Calculated properties

1. Li2CN2 (I4/mmm): DFT (r2SCAN) electronic part of the relative permittivity at the r²SCAN level 2.62
2. ScCrO3 (Pnma): r²SCAN+U calculated smallest direct gap 2.90 eV
3. HfScN2 (I41/amd, no. 141): DFT (r2SCAN) variation of reflectance R with polarisation at 633 nm 4 points, red-green coordinate a* minus yellow-blue coordinate b* -106.4
4. AgIn5S8 (F-43m): r²SCAN+rVV10 lattice thermal conductivity along the most conductive direction at 300 K (BTE, r2SCAN) 2.45 W/m·K, κL/κL,bulk for 50 nm grains at 300 K (r2SCAN+vdW) 49.1 %
5. Sn2Zn2AsP3 (C2, no. 5), (2 0 -1) surface: DFT (r2SCAN) (remark: may be polar) E_surf 0.94 J/m²
6. Ba7W4O19 (C2/m): a calculation of effective masses (r²SCAN on HSE06's structure, without spin-orbit coupling) separation ΔE between the top valence band and the next lower band at the hole band edge 0.12 eV
7. ZrHf3C2 (R-3m, no. 166): the bands' velocities (r²SCAN, with PBEsol's spin-orbit correction) unscreened plasma frequency (r2SCAN, spin-orbit corrected where applicable) 3.51 eV
8. Cu2RaO2 (I41/amd, no. 141): DFT (r2SCAN) net magnetic moment μ 0.00 Bohr magnetons per atom